Computed values

With HSE, we obtain for interstitial B in GeAsSe in Pnna (with the pure elements as reservoirs) (remark: a lower state may be missing; the guest may have taken a host atom's site; not checked against measurements) a midgap formation energy of 2.03 eV. Calculations on Si on Al's site in Al4Sb3As in P-43m (an ordered alloy, with the pure elements as reservoirs) with rev-vdW-DF2 with HSE06 band edges (remark: not checked against measurements) yield a midgap formation energy of 1.10 eV and a stable charge state q at midgap E_F of 1 e. With rev-vdW-DF2 with HSE06 band edges, we obtain for Sc on Al's site in Ga3AlP4 in P-43m (an ordered alloy, with the pure elements as reservoirs) (remark: not checked against measurements) a midgap formation energy of 0.13 eV and a stable charge state q at midgap E_F of 0.00 e. Calculations on a Gd-for-Al substitution (Gd_Al) in Al₇GaN₈ in No. 8 (an ordered alloy, on the 2a site with 4 N neighbours at a mean 1.90 Å, with the pure elements as reservoirs) with r2SCAN with HSE06 band edges (remark: not converged with the cell's size; the guest's 4f shell is frozen; not checked against measurements) yield a midgap formation energy of 1.90 eV and a stable charge state q at midgap E_F of 0.00 e. Calculations on Ag at an interstitial site (Agᵢ) in trigonal LiNbO₃ (with the pure elements as reservoirs) with r2SCAN with HSE06 band edges (remark: a lower state may be missing; the guest may have taken a host atom's site; not checked against measurements) yield a midgap formation energy of 1.78 eV and a stable charge state q at midgap E_F of 1 e. With r2SCAN+rVV10 with HSE06 band edges, we obtain for a Sr-for-Ge substitution (Sr_Ge) in Ge₄S₃Se in No. 2 (an ordered alloy, on the 2i site with 3 S neighbours at a mean 2.44 Å, with the pure elements as reservoirs) (remark: not checked against measurements) a midgap formation energy of -3.98 eV and a stable charge state q at midgap E_F of 0.00 e. Calculations on a Te-for-As substitution (Te_As) in Al₂AsSb in No. 115 (an ordered alloy, with the pure elements as reservoirs) with r2SCAN+rVV10 with HSE06 band edges (remark: not checked against measurements) yield a midgap formation energy of 0.24 eV and a stable charge state q at midgap E_F of 1 e. Calculations on a Ba-for-Al substitution (Ba_Al) in Al₈As₇Sb in No. 216 (an ordered alloy, on the 16e site with 4 As neighbours at a mean 2.48 Å, with the pure elements as reservoirs) with rev-vdW-DF2 with HSE06 band edges (remark: not converged with the cell's size; not checked against measurements) yield a midgap formation energy of 1.44 eV and a stable charge state q at midgap E_F of 0.00 e.